Computed values

formula; system; theory; remark; quadrupole coupling C_Q of ¹⁷O [MHz]; field-gradient asymmetry η
underdense amorphous InGaZnO4 of density 5.24 g/cm³; "O atom (bonded to 1 In and 2 Ga; 2.69 Å from the defect) at an O vacancy (charge 0; the missing O was bonded to 2 Ga and 1 Zn; nearest metals Ga at 1.6 Å, Ga at 1.7 Å, Zn at 2.6 Å, Ga at 3.3 Å and Zn at 3.5 Å)"; r2SCAN; "such values missed their lab check; a learned potential made the glass"; 5.96; 0.36